First-principles data

Task: estimate the HSE06 on r²SCAN geometries result for an O atom (bonded to 1 In, 1 Ga and 2 Zn; 3.37 Å from the defect) at interstitial H (charge -1; as H on metal; nearest metals Ga at 1.7 Å, In at 2.1 Å, In at 2.4 Å, Zn at 2.8 Å and In at 3.0 Å) in a-In–Ga–Zn–O with cation ratio In:Ga:Zn = 1:2:1 (remark: such values missed their lab check; a learned potential made the glass; usually not the lowest form at this charge; includes a lasting rearrangement of the glass).
Answer: nuclear quadrupole coupling constant C_Q of ¹⁷O -4.32 MHz

Task: estimate the ωB97M-V//r²SCAN+rVV10 result for the reaction O-H* + HfCp2Me2 → O-Hf(C5H5)2Me* + CH4 (HfCp2Me2 = bis(cyclopentadienyl)dimethylhafnium) at a full inhibitor layer of aniline (bound by aniline + OH* → C6H6N* + H2O; 4.2 per nm²), less one molecule per cell, on amorphous HfO$_{2}$ film surface with an areal OH density of 6.7/nm² (1.19 nm² cell) (remark: not checked against measurements; one patch of a glass that a learned potential made).
Answer: E$_{TS}$ − E(separated reactants) 1.26 eV, ΔE‡ (from the adsorbed state) 2.18 eV and TS energy on the inhibited surface relative to that on the uninhibited surface, each at its best site 1.59 eV

Q: What does r²SCAN give for an In atom (neighbours O at 2.02, 2.08, 2.08, 2.11 and 2.31 Å; nearest metal Ga at 3.05 Å; 4.03 Å from the defect) at an O vacancy (charge +1; the missing O was bonded to 2 In, 1 Ga and 1 Zn; nearest metals Ga at 1.6 Å, In at 2.2 Å, In at 2.3 Å, Zn at 2.6 Å and Ga at 3.2 Å) in a-In–Ga–Zn–O with cation ratio In:Ga:Zn = 3:1:1 (remark: a learned potential made the glass; the structure isn't a minimum in HSE06; it may ionize in a larger cell; this form is never the stable one in HSE06)?
A: The site-projected s spin magnetisation (PAW sphere) is 0.003 electrons, the p-electron spin moment of the atom within its PAW sphere is 0.000 electrons and the d component of the site-projected spin magnetisation (PAW sphere) is 0.000 electrons.

Q: What does r²SCAN+rVV10 give for the band of the antisymmetric C-H stretch of CH3 bonded to Si (6 modes per cell) at the reacting site after the step O-H* + SiMe3(NMe2) → O-SiMe3* + HNMe2 on hydroxylated α-Al2O3(0001), with 15.3 bridging OH per nm² (1.4 nm² cell) (remark: the product may have lower forms)?
A: The bond length averaged over the stretching bonds is 1.094 Å and the bond-parallel Cartesian force constant k$_{∥}$ between the two bonded atoms is 30.0 eV/Å².

Q: What does r²SCAN-D4//ωB97X-D3(BJ) give for W(O)H$_{2}$ → W(O)H + H (gas phase) (remark: not checked against measurements)?
A: The D_0 is 3.28 eV.

Q: What does PBEsol give for randomly placed Si atoms on Co sites in Co in P63/mmc (3.1 per 100 lattice sites, begun with parallel moments)?
A: The minimum Si–Si nearest-neighbor distance is 2.62 Å, the shortest Si–Co distance is 2.39 Å and the minimum Co–Co nearest-neighbor distance is 2.40 Å.

Q: What does HISS give for a defect of charge +2 consisting of holes self-trapped as a peroxide in non-crystalline Ga$_{2}$O$_{3}$ (on atoms within a few Å of an O site at the top of the valence band, originally bonded to Ga at 1.84 Å, Ga at 1.92 Å, Ga at 2.11 Å) (remark: a learned potential made the glass; not checked against measurements, and a related check on crystals missed; one site in one model)?
A: The charge-state transition level (0/+2) under the CBM is 2.81 eV and the charge-state transition level (0/+2) referenced to the VBM is 1.62 eV.

Q: What does r²SCAN-D4//ωB97X-D3(BJ) give for TiF$_{4}$(C$_{2}$H$_{4}$) → TiF$_{3}$(C$_{2}$H$_{4}$) + F (gas phase) (remark: not checked against measurements)?
A: The D_0 is 5.34 eV.